Simulation summary

ωB97X-D3(BJ) gives gaseous LaCl3(OMe2)⁻ (doublet, anion of: trichloro(dimethyl ether)lanthanum) a shortest La-Cl distance (center to ligand) of 2.677 Å, a longest La-Cl distance (center to ligand) of 2.709 Å, a La-O distance of 2.687 Å, a smallest Cl-La-Cl angle of 106 degrees, a largest Cl-La-Cl angle of 121 degrees and a smallest Cl-La-O angle of 75 degrees.